[LDA] K3TaSb2O9 (#164): unit cell dimension a = 5.578 Å, c-axis lattice parameter = 6.831 Å
[r²SCAN] ZrSn3O8 (#71): unit cell dimension a = 6.448 Å, b-axis lattice constant = 6.766 Å, c-axis lattice parameter = 6.802 Å
[GGA-PBE] Tl2CO (#156): unit cell dimension a = 3.834 Å, c-axis lattice parameter = 6.038 Å, density ρ = 9.435 g/cm³, mean distance to the closest neighbouring atom = 2.301 Å, minimum nearest-neighbour distance = 2.266 Å
[r²SCAN] Y2Sc2InN5 (R3m): unit cell dimension a = 3.332 Å, c-axis lattice parameter = 40.32 Å
[GGA-PBE] MgAg2 (#12): unit cell dimension a = 12.44 Å, b-axis lattice constant = 3.067 Å, c-axis lattice parameter = 5.912 Å
[GGA-PBE] Se (Pbam), Cl substituting for Se, 1 in 32 (remark: doubtful): unit cell dimension a = 4.537 Å, b-axis lattice constant = 8.552 Å
[PBE+D3(BJ)] TaW2MoSe8 (#156), Bi replacing W (Bi_W) (site 2 of 2), 12.5% Bi-doped: unit cell dimension a = 3.364 Å, c-axis lattice parameter = 25.31 Å, average distance from the impurity site to the 6 nearest atoms = 2.764 Å, volume change per atom = 2.343 %
[GGA-PBE] MgCd4S4Te (#119): unit cell dimension a = 4.282 Å, c-axis lattice parameter = 29.72 Å, density ρ = 4.448 g/cm³, mean distance to the closest neighbouring atom = 2.578 Å, minimum nearest-neighbour distance = 2.489 Å
[r2SCAN+rVV10] ScGe2SbSe5 (#156), Cl replacing Se (Cl_Se) (next to 3 Sc), 20% Cl-doped: unit cell dimension a = 3.717 Å, c-axis lattice parameter = 19.41 Å, average distance from the impurity site to the 3 nearest atoms = 2.643 Å
[GGA-PBE] monoclinic ZrO2 (P21/c), Nb substituting for Zr, 25% Nb: unit cell dimension a = 5.154 Å, b-axis lattice constant = 5.208 Å, c-axis lattice parameter = 5.365 Å, average distance from the impurity site to the 7 nearest atoms = 2.136 Å, volume change per atom = -1.777 %
[r²SCAN] ZrTi3O8 (P2): unit cell dimension a = 4.669 Å, b-axis lattice constant = 5.563 Å, c-axis lattice parameter = 4.978 Å
[GGA-PBEsol] AlBP2 (#12), Ge replacing P (Ge_P) (next to 1 B), 12.5% Ge-doped: unit cell dimension a = 12.02 Å, b-axis lattice constant = 3.326 Å, c-axis lattice parameter = 6.349 Å, avg. dopant–NN distance = 2.046 Å, volume change per atom = 0.864 %